First-principles data

With RPBE//rev-vdW-DF2, we obtain for the reaction Rh(hfac)(CO)2* → Rh(CF3C(O)CC(CF3)O)(CO)2* + H* on Rh(211) precovered with 5.6 CO per nm² (1.78 nm² cell, hfac: hexafluoroacetylacetonate) (remark: it binds differently on the clean surface) a coverage-induced shift of the transition-state energy from its clean-surface value, both relative to the gas phase of 2.28 eV.
Calculations on the reaction H2O2* → OOH* + H* on Ir(111) precovered with 1.9 (EtCp) per nm² (1.61 nm² cell) with RPBE//rev-vdW-DF2 (remark: it binds differently on the clean surface; the clean surface's cell may differ in width) yield a coverage-induced shift of the transition-state energy from its clean-surface value, both relative to the gas phase of 0.10 eV.
Calculations on the reaction Ni(Me-amd)2* → Ni(CH3NC(CH3)NCH2)(Me-amd)* + H* on Al/Ni-terminated NiAl(110) precovered with 12.2 Al per nm² (1.64 nm² cell, Me-amd: N,N'-dimethylacetamidinate) with RPBE//rev-vdW-DF2 (remark: the surface itself rearranges; the clean surface was searched harder than the layer; it binds differently on the clean surface) yield a coverage-induced shift of the transition-state energy from its clean-surface value, both relative to the gas phase of -1.60 eV.
With RPBE//rev-vdW-DF2, we obtain for the reaction MoCp(CO)2(NO)* + O* → Mo(CO)2(NO)* + cyclo[CH(O)CHCHCHCH]* on Mo(110) precovered with 11.4 O per nm² (supercell area of 1.75 nm²) (remark: the layer has a lower arrangement that the search missed; the layer rearranges into a higher form than its reference, and a lower one may exist; the path's real top is probably higher; the clean surface's value is doubtful; only an estimate, as no saddle converged; the clean surface's cell may differ in width) a coverage-induced shift of the transition-state energy from its clean-surface value, both relative to the gas phase of 3.28 eV.
With rev-vdW-DF2, we obtain for the step N2O* → NO* + N* on DMBD-precovered Ru(0001) (1.3 DMBD/nm²) (1.59 nm² cell, dmbd: 2,3-dimethylbutadiene) (remark: this method missed its lab check on clean surfaces' barriers; the clean surface's value is doubtful; the clean surface's cell may differ in width) a coverage-induced shift of the transition-state energy from its clean-surface value, both relative to the gas phase of -0.18 eV.
Calculations on the reaction SiH4* → SiH3* + H* on Co/Si-terminated CoSi(100) precovered with 2.6 acac per nm² (1.56 nm² cell, acac: acetylacetonate) with r²SCAN+rVV10//rev-vdW-DF2 (remark: the same calculation in rev-vdW-DF2 missed its lab check on clean surfaces' barriers; the barrier may be too high, as the path starts above the reactants' lowest state; the slab's lower magnetic state isn't used; the clean surface's cell may differ in width; the clean surface's value is doubtful) yield a coverage-induced shift of the transition-state energy from its clean-surface value, both relative to the gas phase of 0.68 eV.
Calculations on the reaction Ru(Me-amd)2(CO)2* → Ru(Me-amd)(CO)2* + Me-amd* on Al-terminated RuAl(100) precovered with 1.9 Me-amd per nm² (1.61 nm² cell, Me-amd: N,N'-dimethylacetamidinate) with optB88-vdW//rev-vdW-DF2 (remark: the same calculation in rev-vdW-DF2 missed its lab check on clean surfaces' barriers; the clean surface was searched harder than the layer; DFT didn't follow the whole path; the clean surface's value is doubtful) yield a coverage-induced shift of the transition-state energy from its clean-surface value, both relative to the gas phase of -0.28 eV.
With r²SCAN+rVV10//rev-vdW-DF2, we obtain for Si3H8* dissociation to SiH3SiH2SiH2* + H* on the (111) face of Si-terminated CoSi2 carrying 3.4 acetylacetonate per nm² (1.49 nm² cell, acac: acetylacetonate) (remark: the same calculation in rev-vdW-DF2 missed its lab check on clean surfaces' barriers; the layer has a lower arrangement that the search missed; the clean surface's cell may differ in width; the clean surface's value is doubtful; it binds differently on the clean surface) a coverage-induced shift of the transition-state energy from its clean-surface value, both relative to the gas phase of 1.15 eV.
With RPBE//rev-vdW-DF2, we obtain for the reaction Ni(tmeda)Cl2* → Ni(tmeda)Cl* + Cl* on Ni/Si-terminated NiSi(111) precovered with 5.2 CH3 per nm² (1.54 nm² cell, tmeda: tetramethylethylenediamine) (remark: DFT didn't follow the whole path; may be bound too weakly, as this method favours another spin; it binds differently on the clean surface) a coverage-induced shift of the transition-state energy from its clean-surface value, both relative to the gas phase of 2.66 eV.